[PBEsol] MnNa₃CPO₇ [P2₁/m], +2% uniaxial strain along [001]: calculated band gap = 2.0 eV
[LAK] MoWS₄, 2D sheet, +1% uniaxial strain along a shortest lattice vector: electron affinity = 4.1 eV
[PBE+D3(BJ)] ZrHfSe₄ [C2/m]: lowest optical phonon at the zone centre (negative if imaginary) = 59.08 cm⁻¹
[r2SCAN] Au₂Th [P6/mmm]: formation energy = -0.8 eV/atom
[LDA] HfPtS2Se2, sheet: electron effective mass = 0.38 m_e
[LDA] MgCdTe2 [P3m1]: volume = 33 Å³/atom
[AM05] Ir₃Ti₃GeSi₂ [P6̄2m]: formation energy = -0.9 eV/atom
[PET-OMat-S (machine-learned potential)] Bi₂SnPb [R3m], at 6 GPa: volume = 30 Å³/atom